Computed values

1. pseudomorphically strained Pb thin film on an adsorbate-free ZrN(100) substrate: DFT (PBEsol) (remark: the same calculation in r2SCAN+rVV10 missed its lab check on wetting) energy per atom to add monolayer 1 from the unstrained bulk metal (negative if it wets) 0.07 eV, change in surface energy from the first monolayer, against the bulk metal 0.10 J/m²
2. CHNH/Co(0001): optB88-vdW//rev-vdW-DF2 (remark: the same calculation in rev-vdW-DF2 missed its lab check) formation energy (against CH4(g), NH3(g) and H2(g)) 1.18 eV
3. gas-phase reaction MoCp2 + HOSiH2OSiH2OH → MoH(OSiH2OSiH2OH)Cp2, second reactant: a molecular model of a pair of neighbouring silanols; surface modeled: silica: ωB97X-D3(BJ) activation entropy at 298 K and 1 bar (from separated reactants, triplet path) -204.3 J/(mol K), zero-point contribution to the activation enthalpy (from separated reactants, triplet path) -1.2 kJ/mol
4. the aqueous cleavage of the Si-O bond of SiF3-OSO2OH (a cluster model of SiO2 in sulfuric acid) by HF with H3O⁺, 3 further explicit waters, etchant at 1 mol/L, its parts already together, associative path: r2SCAN-D4/SMD//B3LYP-D4 (remark: this method missed its lab check) Gibbs energy of the reactant complex relative to the separated reactants (25 °C) -10.0 kJ/mol, Gibbs energy of the first transition state relative to the separated reactants (Si-F forms and H transfer, 25 °C) 7.3 kJ/mol, Gibbs energy of the intermediate relative to the separated reactants (adduct, 25 °C) -19.6 kJ/mol, Gibbs energy of the product complex relative to the separated reactants (25 °C) -32.7 kJ/mol
5. adsorbed COOH on Ru(0001) (cyclopentadienyl precoverage 1.3 nm⁻²), 1.59 nm² cell: rev-vdW-DF2 (remark: this method missed its lab check on clean surfaces) formation energy (against H2O(g), CH4(g) and H2(g)) 0.89 eV
6. CH3N(CH)CH* → CH3NCH* + CH* on Ni(111): r2SCAN+rVV10//rev-vdW-DF2 (remark: not checked against measurements) reaction energy (each species adsorbed separately) -0.53 eV
7. Au (Fm-3m), substitutional Mn on the Au site at the (111) intrinsic stacking fault: r2SCAN meta-GGA (remark: not checked against measurements) segregation energy (on the site nearest the fault plane, negative if bound) 0.013 eV, segregation energy (on the lowest site near the fault, negative if bound) -0.002 eV
8. non-crystalline InGaZnO4 formed by cooling at 3 kelvin per picosecond, O atom (neighbours Ga at 1.88 Å (which has 4 O), Ga at 1.89 Å (4 O), In at 2.17 Å (5 O); H at 2.22 Å; 2.22 Å from the defect) at interstitial H (charge 0; as H on metal; nearest metals Zn at 1.8 Å, Ga at 2.1 Å, Ga at 2.4 Å, Ga at 2.6 Å and Ga at 3.3 Å): HSE06 on r2SCAN geometries (remark: a learned potential made the glass; the structure isn't a minimum in HSE06; this form is never the stable one in HSE06) net s spin on the atom (in its PAW sphere) 0.005 electrons, net p spin on the atom (in its PAW sphere) 0.069 electrons
9. adsorbate-free Si(001)-(2×1) strained biaxially by +1.5% in the surface plane, reaction Ge (adatom) + Si (top layer) → Ge (top layer) + Si (adatom) (an adatom's exchange into the top layer), 2.44 nm² cell: rev-vdW-DF2//r2SCAN+rVV10 (remark: not checked against measurements; a bare dimer is flat rather than buckled in some state; a spin crossing wasn't calculated; its electronic state is in doubt; on this stretched face a flat dimer may be lower) activation barrier (from an intermediate) 1.08 eV, reverse barrier 0.51 eV, overall barrier (largest rise from any state to a later one) 1.14 eV
10. (100)-oriented LiF surface, reaction Li(CH3)* → Li vacancy + Li(CH3)(g) at a top Li atom (originally bonded to 5 F), 1.18 nm² cell: ωB97M-V//r2SCAN+rVV10 (remark: not checked against measurements) desorption energy of the etch product 3.08 eV
11. ferroelectric LiNbO3 (R3c), As at an interstitial site (As_i): DD-RSH-CAM (remark: a lower state may be missing; the guest may have taken a host atom's site; this method missed its lab check on levels) emission width at 300 K (hole capture at charge +2) 0.67 eV
12. Si-doped polar orthorhombic (Pca2_1) ZrO2 with Si on 3.12% of the cation sites and uncompensated vacancies on 3.12% of the O sites, stress-free, one quasi-random Zr31SiO62 cell: DFT (PBEsol) (remark: not checked against measurements) Hill bulk modulus 199 GPa, Hill shear modulus 95 GPa
13. Pt2Al3 (P-3m1), r2SCAN structure: r2SCAN meta-GGA product ρλ of resistivity and mean free path (constant mean free path, along a) 14.4 ×10⁻¹⁶ Ω m², product ρλ of resistivity and mean free path (constant mean free path, along c) 28.6 ×10⁻¹⁶ Ω m², product ρλ of resistivity and mean free path (constant mean free path, from the conductivity's mean over directions) 17.2 ×10⁻¹⁶ Ω m²
14. MoF6 adsorbed on the fluorinated α-Al2O3(0001) surface with a bridging F density of 15.3 nm⁻², coverage 0.73 per nm², intact: RPA+rSE@PBEsol//r2SCAN+rVV10 (remark: not checked against measurements) adsorption energy (negative if bound) -0.24 eV
15. gas-phase reaction Si(CH3)3(OCH3) + cyclo[OSiH2OSiH2OSiH2OSiH2] → Si(CH3)3(OSiH2OSiH2OSiH2OSiH2OCH3), second reactant: a molecular model of a siloxane ring of four Si; surface modeled: silica: ωB97X-D3(BJ) Si-O distance (reacting bond in the first reactant) 1.66 Å, Si-O Mayer bond order (reacting bond in the first reactant) 1.12, Hirshfeld charge on the Si in the first reactant 0.43 e, Si-O distance (reacting bond in the second reactant) 1.63 Å, Si-O Mayer bond order (reacting bond in the second reactant) 1.12, Hirshfeld charge on the Si at the reaction site in the second reactant 0.5 e
16. bare W(110), WCl5 adsorbed on a full inhibitor layer of acetic acid (bound by AcOH → C2H3O2* + ½ H2; 7.4 per nm²), 1.48 nm² cell, gas at 10 Pa: transition-state theory on rev-vdW-DF2//r2SCAN+rVV10 (remark: not checked against measurements; the adsorbed precursor is ionized, so this holds only at about one per cell; with estimated vibrations) log10 of the equilibrium fractional coverage by the intact molecule, ignoring reactions (400 °C) -5.7
17. OSG (SiCOH) with two methyl groups per three Si atoms (modeled as Si27C18O45H54), one HCl molecule, at one cell's bottleneck, centred 1.64 Å from the nearest atom of the undisturbed glass, closest contact H to O 1.78 Å: PBE0-D3(BJ) on r2SCAN+rVV10 geometries (remark: not checked against measurements; the glass is a bond-switching model; what the saddle joins is unconfirmed; one of the path's saddles is unconfirmed, so the barrier may be too low; a lower path may be missing; the top is approximate, as no saddle converged) barrier to permeation (highest point of the easiest path through the glass, relative to the free gas) 0.10 eV, barrier to diffusion (highest point of the easiest path through the glass, relative to the lowest site) 0.61 eV
18. hydroxylated m-ZrO2(-111), bridging OH coverage 4.5 nm⁻², reaction MoCl5 → MoCl4* + Cl* at a full inhibitor layer of trimethoxy(propyl)silane (bound by Si(nPr)(OMe)3 + H* → SiC5H13O2* + CH4O; 2.3 per nm²), 1.33 nm² cell, gas at 10 Pa: transition-state theory on r2SCAN+rVV10 (remark: not checked against measurements; a higher saddle may lie on the way; a surface atom is drawn up, over an unknown barrier; from a constrained structure, not a true saddle; other bonds change too; with estimated vibrations) log10 of the reverse rate constant in s⁻¹ (400 °C) -4.7
19. methyl-terminated OSG (SiCOH) with Me/Si ≈ 0.33 (Si30C10O55H30 cell), reaction Si-O + H2O → Si-OH + H-O of one molecule with one Si-O bond, at one 1.62 Å bond picked for a low transition state, with the attacked Si bonded to 4 O, and the leaving O to 2 Si at an angle of 122° to the bond: r2SCAN+rVV10 (remark: this method missed its lab check on reaction energies; the glass is a bond-switching model) reaction energy (from the free gas and the empty glass, negative if favourable) -0.31 eV
20. polar o-phase (Pca21) HfO2 (111) film with 5 layers of metal ions and vacuum on both sides, polar axis c, with 6 H2O taken up on each face per 45 Å² cell: one-shot HSE06 on r2SCAN+rVV10 orbitals and geometries (remark: not checked against measurements; some molecules are loosely bound and turn easily; sensitive to the arrangement of H; the k-mesh can miss a band edge) electron affinity (from the bulk band edge, polarization's positive face) -0.56 eV, electron affinity (from the bulk band edge, polarization's negative face) 2.48 eV
21. amorphous In-Ga-Zn oxide (In:Ga:Zn = 2:3:1), O atom (bonded to 2 Ga and 1 Zn; 2.68 Å from the defect) at an O vacancy (charge +2; the missing O was bonded to 1 In and 2 Ga; nearest metals Ga at 2.2 Å, In at 2.3 Å, Ga at 2.4 Å, Ga at 3.4 Å and Zn at 3.5 Å): HSE06 on r2SCAN geometries (remark: such values missed their lab check; a learned potential made the glass) quadrupole coupling C_Q of ¹⁷O 5.04 MHz
22. an isolated pair of neutral Sb and Ba atoms, lowest electronic state found, head-on collision, by centre-of-mass energy: scalar-relativistic Hartree-Fock (remark: not checked against measurements) distance of closest approach (at 3 eV) 2.352 Å, distance of closest approach (at 10 eV) 2.017 Å, distance of closest approach (at 30 eV) 1.686 Å, distance of closest approach (at 100 eV) 1.329 Å, distance of closest approach (at 300 eV) 1.028 Å, distance of closest approach (at 1000 eV) 0.751 Å
23. polar orthorhombic HfO2 (space group 29) with cation-site Al at 6.25% and compensating O vacancies on 1.56% of the O sublattice, (111) film at 0% biaxial strain, one quasi-random Hf30Al2O63 cell, uniform polarization reversal with oxygen crossing the cation planes, through Pbcm: r2SCAN+rVV10 (remark: this method missed its lab check; real films switch at far lower fields) intrinsic coercive field from the path's steepest slope (forward) 19.1 MV/cm, intrinsic coercive field from the path's steepest slope (backward) 16.8 MV/cm
24. surface reaction TaCl4(a) → TaCl3(a) + Cl(a) on the N termination of ε-TaN(10-11): r2SCAN+rVV10//rev-vdW-DF2 (remark: the same calculation in rev-vdW-DF2 missed its lab check) activation barrier from the adsorbed reactant 0.22 eV
25. gas-phase reaction AuMe3(PMe3) + HF → AuMe2F(PMe3) + CH4: transition-state theory on ωB97M-V//PBE0-D3(BJ) (remark: not checked against measurements; the barrier from the reactants' complex may be much higher) log10 of the rate per molecule in s⁻¹ under 100 Pa of the co-reactant (200 °C) -3.8, log10 of the rate per molecule in s⁻¹ under 100 Pa of the co-reactant (300 °C) -2.7, log10 of the rate per molecule in s⁻¹ under 100 Pa of the co-reactant (400 °C) -1.8
26. amorphous Ga2O3, O atom (bonded to 3 Ga; 3.53 Å from the defect) at interstitial H (charge +1; as a hydroxyl; nearest metals Ga at 2.5 Å, Ga at 2.6 Å, Ga at 2.6 Å, Ga at 3.2 Å and Ga at 3.3 Å): r2SCAN meta-GGA (remark: such values missed their lab check; a learned potential made the glass) quadrupole coupling C_Q of ¹⁷O 6.26 MHz, field-gradient asymmetry η 0.03
27. gaseous Nb(OMe)2⁻, triplet, anion of: dimethoxoniobium: r2SCAN-D4//ωB97X-D3(BJ) (remark: the singlet is spin-contaminated, so the true gap is probably about twice this) electronic energy of the singlet relative to the triplet 0.07 eV
28. (001)Si/Al2O3 structure, O atom (bonded to 2 Si at 1.65 to 1.66 Å with an angle of 148°; 0.2 Å into the Si from the interface) in a stack: r2SCAN ΔSCF on HSE06 geometries (remark: atoms' shifts narrowly missed their lab check; one small model of the interface; includes this model's interface dipole) core-level O 1s binding-energy shift (relative to the mean line inside the amorphous Al2O3) -0.29 eV
29. neutral Os atom interacting with a neutral Au atom in vacuum, lowest electronic state found, spin-unrestricted: scalar-relativistic r2SCAN expectation value of S² (1 Å apart) 3.76, expectation value of S² (1.1 Å apart) 3.76, expectation value of S² (1.2 Å apart) 3.76, expectation value of S² (1.3 Å apart) 0.76, expectation value of S² (1.4 Å apart) 0.76, expectation value of S² (1.5 Å apart) 3.76
30. Si, substitutional Zn dopant (Zn_Si), charge -2, no free-carrier scattering: PBEsol (partly with r2SCAN force constants) + T-matrix and Boltzmann transport (remark: the same calculation in r2SCAN missed its lab check on dopants that give free carriers) threshold defect concentration (lowering the lattice thermal conductivity at 300 K by 10%) 6.5e+18 cm⁻³, threshold defect concentration (lowering the lattice thermal conductivity at 300 K by 50%) 1.6e+20 cm⁻³
31. surface reaction AlFI2_ads → AlI2_ads + F_ads on IrAl(110), Al/Ir termination: optB88-vdW//rev-vdW-DF2 (remark: the same calculation in rev-vdW-DF2 missed its lab check; further bonds break past the saddle) activation barrier from the adsorbed reactant 1.41 eV, energy of the transition state relative to the gas-phase reactant -1.68 eV
32. non-crystalline In–Ga–Zn oxide with [In]:[Ga]:[Zn] = 10:1:1, O atom (bonded to 2 In and 1 Ga; 3.18 Å from the defect) at an O vacancy (charge +2; the missing O was bonded to 3 In; nearest metals In at 2.3 Å, In at 2.5 Å, In at 3.0 Å, In at 3.2 Å and In at 3.5 Å): r2SCAN meta-GGA (remark: such values missed their lab check; a learned potential made the glass) quadrupole coupling C_Q of ¹⁷O 5.20 MHz, field-gradient asymmetry η 0.53